With r²SCAN, we obtain for InLi₂Sn₄ (P4/mbm) a ρ_ph(300 K) along the most conductive axis of 16.48 μΩ·cm, a resistivity anisotropy ρ_max/ρ_min of 1.12, a phonon contribution to the resistivity at 77 K (Ziman formula, r2SCAN meta-GGA) of 3.73 μΩ·cm, a temperature coefficient of resistivity (TCR) due to electron-phonon scattering at 300 K, calculated with r2SCAN of 0.345 % per K, an electron transport lifetime τ_tr at 300 K (Drude model, r2SCAN) of 5.1 fs and a r2SCAN plasma frequency of 7.38 eV. With PBEsol, we obtain for As₂NaRh₂ (I4/mmm) a ρ_ph(300 K) along the most conductive axis of 36.21 μΩ·cm, a resistivity anisotropy ρ_max/ρ_min of 2.15, a resistivity due to phonon scattering at 77 K, calculated with Ziman's formula of 8.56 μΩ·cm, a temperature coefficient of resistivity (TCR) due to electron-phonon scattering at 300 K of 0.35 % per K, an electron mean free time in the Drude model at 300 K of 8.7 fs and a plasma frequency (PBEsol) of 3.57 eV. With PBEsol, we obtain for N₃ScZr₂ (I4/mmm) a ρ_ph(300 K) along the most conductive axis of 10.79 μΩ·cm, a resistivity anisotropy ρ_max/ρ_min of 1.38 and an electrical resistivity of a square nanowire 8 nm wide at 300 K of 20.6 μΩ·cm. Calculations on B₂CScZr (R3m) with PBEsol yield a ρ_ph(300 K) along the most conductive axis of 14.67 μΩ·cm, a resistivity anisotropy ρ_max/ρ_min of 1.22, a resistivity due to phonon scattering at 77 K, calculated with Ziman's formula of 0.64 μΩ·cm, a temperature coefficient of resistivity (TCR) due to electron-phonon scattering at 300 K of 0.53 % per K, an electron mean free time in the Drude model at 300 K of 15.9 fs and a plasma frequency (PBEsol) of 4.44 eV. With PBEsol, we obtain for AlFe₄Ti₂V (P4/mmm) a ρ_ph(300 K) along the most conductive axis of 18.31 μΩ·cm, a resistivity anisotropy ρ_max/ρ_min of 1.02, a resistivity due to phonon scattering at 77 K, calculated with Ziman's formula of 1.58 μΩ·cm, a temperature coefficient of resistivity (TCR) due to electron-phonon scattering at 300 K of 0.406 % per K, an electron mean free time in the Drude model at 300 K of 86.9 fs and a plasma frequency (PBEsol) of 1.75 eV. Calculations on In₂LiRh (Fm3̄m) with PBEsol yield a ρ_ph(300 K) along the most conductive axis of 8.50 μΩ·cm, a resistivity anisotropy ρ_max/ρ_min of 1.00, a resistivity due to phonon scattering at 77 K, calculated with Ziman's formula of 1.63 μΩ·cm, a temperature coefficient of resistivity (TCR) due to electron-phonon scattering at 300 K of 0.353 % per K, an electron mean free time in the Drude model at 300 K of 11.7 fs and a plasma frequency (PBEsol) of 7.03 eV. Calculations on Cd₂Ni₃S₂ (R3̄m) with PBEsol yield a ρ_ph(300 K) along the most conductive axis of 12.39 μΩ·cm, a resistivity anisotropy ρ_max/ρ_min of 2.95, a resistivity due to phonon scattering at 77 K, calculated with Ziman's formula of 2.58 μΩ·cm, a temperature coefficient of resistivity (TCR) due to electron-phonon scattering at 300 K of 0.37 % per K, an electron mean free time in the Drude model at 300 K of 22.0 fs and a plasma frequency (PBEsol) of 3.74 eV. Calculations on BaGe₂Rh₂ (I4/mmm) with PBEsol yield a ρ_ph(300 K) along the most conductive axis of 12.09 μΩ·cm, a resistivity anisotropy ρ_max/ρ_min of 2.37, a resistivity due to phonon scattering at 77 K, calculated with Ziman's formula of 3.56 μΩ·cm, a temperature coefficient of resistivity (TCR) due to electron-phonon scattering at 300 K of 0.35 % per K, an electron mean free time in the Drude model at 300 K of 22.7 fs and a plasma frequency (PBEsol) of 3.31 eV. Calculations on Ti4CNH2 (R-3m) with r²SCAN yield a ρ_ph(300 K) along the most conductive axis of 40.88 μΩ·cm. Calculations on AgGaISr₂ (R3m) with PBEsol yield a ρ_ph(300 K) along the most conductive axis of 31.07 μΩ·cm, a resistivity anisotropy ρ_max/ρ_min of 33.12, a resistivity due to phonon scattering at 77 K, calculated with Ziman's formula of 9.30 μΩ·cm, a temperature coefficient of resistivity (TCR) due to electron-phonon scattering at 300 K of 0.35 % per K, an electron mean free time in the Drude model at 300 K of 11.0 fs and a plasma frequency (PBEsol) of 3.12 eV. Calculations on ScSiS (P4/nmm) with PBEsol yield a ρ_ph(300 K) along the most conductive axis of 10.24 μΩ·cm, a resistivity anisotropy ρ_max/ρ_min of 20.36, a resistivity due to phonon scattering at 77 K, calculated with Ziman's formula of 1.23 μΩ·cm, a temperature coefficient of resistivity (TCR) due to electron-phonon scattering at 300 K of 0.41 % per K, an electron mean free time in the Drude model at 300 K of 11.5 fs and a plasma frequency (PBEsol) of 5.33 eV. With PBEsol, we obtain for Ac₄BrSb₃ (Pm3̄m) a ρ_ph(300 K) along the most conductive axis of 40.34 μΩ·cm, a resistivity anisotropy ρ_max/ρ_min of 1.00, a resistivity due to phonon scattering at 77 K, calculated with Ziman's formula of 8.97 μΩ·cm, a temperature coefficient of resistivity (TCR) due to electron-phonon scattering at 300 K of 0.34 % per K, an electron mean free time in the Drude model at 300 K of 10.2 fs and a plasma frequency (PBEsol) of 3.46 eV. Calculations on Y2TiSb3 (R-3m) with PBEsol yield a ρ_ph(300 K) along the most conductive axis of 40.88 μΩ·cm, a resistivity anisotropy ρ_max/ρ_min of 1.36, a resistivity due to phonon scattering at 77 K, calculated with Ziman's formula of 7.21 μΩ·cm, a temperature coefficient of resistivity (TCR) due to electron-phonon scattering at 300 K of 0.36 % per K, an electron mean free time in the Drude model at 300 K of 14.7 fs and a plasma frequency (PBEsol) of 2.73 eV. Calculations on GeSnY (Cmcm) with PBEsol yield a ρ_ph(300 K) along the most conductive axis of 11.49 μΩ·cm, a resistivity anisotropy ρ_max/ρ_min of 2.94, a resistivity due to phonon scattering at 77 K, calculated with Ziman's formula of 3.03 μΩ·cm, a temperature coefficient of resistivity (TCR) due to electron-phonon scattering at 300 K of 0.35 % per K, an electron mean free time in the Drude model at 300 K of 10.3 fs and a plasma frequency (PBEsol) of 5.28 eV. With PBEsol, we obtain for L10 CdPd a ρ_ph(300 K) along the most conductive axis of 2.13 μΩ·cm, a resistivity anisotropy ρ_max/ρ_min of 1.97, a resistivity due to phonon scattering at 77 K, calculated with Ziman's formula of 0.62 μΩ·cm, a temperature coefficient of resistivity (TCR) due to electron-phonon scattering at 300 K of 0.35 % per K, an electron mean free time in the Drude model at 300 K of 31.1 fs and a plasma frequency (PBEsol) of 7.04 eV. With r²SCAN, we obtain for CuLaSn (P6₃/mmc) a ρ_ph(300 K) along the most conductive axis of 25.18 μΩ·cm, a resistivity anisotropy ρ_max/ρ_min of 3.88, a phonon contribution to the resistivity at 77 K (Ziman formula, r2SCAN meta-GGA) of 6.52 μΩ·cm, a temperature coefficient of resistivity (TCR) due to electron-phonon scattering at 300 K, calculated with r2SCAN of 0.348 % per K, an electron transport lifetime τ_tr at 300 K (Drude model, r2SCAN) of 36.2 fs and a r2SCAN plasma frequency of 2.01 eV.